{"formula": "NaCl-type MgO with 4 Be substituted for Mg per 16 formula units", "case": "single SQS, (111) film on VN (in-plane lattice clamped), space group P1, a ≤ b ≤ c (pseudocubic)", "xc": "LDA", "remark": "not checked against measurements; for one orientation of the dopants; the film keeps a shear from its dopants' order; includes local shifts around the defects", "polarization estimated from nominal ionic charges [μC cm⁻²]": 35.3}
{"formula": "amorphous In-Ga oxide (In:Ga = 1:2)", "case": "O atom (bonded to 1 In and 2 Ga; 3.13 Å from the defect) at an O vacancy (charge +2; the missing O was bonded to 2 In and 1 Ga; nearest metals Ga at 2.1 Å, In at 2.2 Å, In at 2.4 Å, Ga at 2.9 Å and Ga at 3.4 Å)", "xc": "r²SCAN", "remark": "not checked against measurements; a learned potential made the glass; without the cell's charged background, about 0.2 eV higher per unit of positive charge; with the core hole its sign may differ", "O 1s BE shift (initial state only) vs. mean O BE of the defect-free film [eV]": -0.12, "initial-state contribution to the O 1s binding energy shift, referenced to the same atom with no defect present [eV]": 0.06}
{"formula": "prereaction complex for the ligand exchange NbH2F3(g) + AlH3(g) → NbH3F2(g) + AlH2F(g)", "case": "in the singlet electronic state", "xc": "ωB97M-V//ωB97X-D3(BJ)", "remark": "not checked against measurements", "enthalpy relative to the separated reactants at 298 K [kJ/mol]": -128.2}
{"formula": "antiparallel PtS2/HfS2 heterobilayer (PtS2 on top) sliding from AbC AcB to AbC BaC stacking", "case": "sites labeled bottom to top, uppercase for anions and lowercase for cations, strained to the same lattice parameter", "xc": "optB86b-vdW", "remark": "not checked against measurements", "peak interlayer shear stress (AbC AcB start) [MPa]": 395}
{"formula": "La2O3 with an amorphous structure", "case": "one He atom, deepest energy well in a single cell, centered 2.8 Å from the closest atom of the undisturbed matrix, with a closest contact of 2.82 Å between He and La", "xc": "PBE0-D3(BJ) on r²SCAN+rVV10 geometries", "remark": "not checked against measurements; a learned potential made the glass", "solution energy (relative to the free gas, negative if bound) [eV]": 0.02}
{"formula": "intermetallic TiAl", "sg": "No. 123", "case": "self-supporting film (orientation (110), thickness 1.27 nm), hkl in the 4-atom cell basis, number of atomic layers = 9, both surfaces terminated by Al", "xc": "r²SCAN", "remark": "this method missed its lab check on elements' work functions", "electron work function [eV]": 4.18}
{"formula": "wet-chemical step in which aqueous OH⁻ breaks the Si-Br bond on post-halogen-etch silicon (modeled as the cluster Si(SiH3)3-Br)", "case": "4 additional explicit water molecules, 1 M etchant, direct pathway without adduct formation", "xc": "LC-ωPBE-D3(BJ)/SMD//B3LYP-D4", "remark": "this method missed its lab check; rough, as its top isn't a saddle", "Gibbs free energy barrier at 25 °C (largest rise from the reactants or any preceding minimum) [kJ/mol]": 34.0, "log10 of the Eyring rate constant per bond (s⁻¹) at 25 °C and 1 M etchant": 6.8}
{"formula": "amorphous In-Ga-O with In:Ga = 1:5", "case": "Ga atom (bonded to 5 O; 3.93 Å from the defect) at an O vacancy holding two H (charge 0; as two H on metals; the missing O was bonded to 1 In and 2 Ga; nearest metals Ga at 1.6 Å, Ga at 2.1 Å, In at 2.4 Å, Ga at 3.2 Å and Ga at 3.6 Å)", "xc": "r²SCAN", "remark": "not checked against measurements; a learned potential made the glass; with the core hole its sign may differ", "Ga 1s BE shift (initial state only) vs. mean Ga BE of the defect-free film [eV]": -0.42, "initial-state contribution to the Ga 1s binding energy shift, referenced to the same atom with no defect present [eV]": 0.03}